{"compound": "interstitial H near the interface of pseudomorphic In0.5Ga0.5P on GaAs(001)", "system": "0.4 Å into the GaAs from interface 1, bonded to 1 P at charge +1, bonded to 1 Ga at charge -1", "method": "TASK", "remark": "one site in one model; a metastable level in HSE06; the same calculation in HSE06 missed its lab check", "transition level above valence band of GaAs (+1/0) [eV]": 1.21}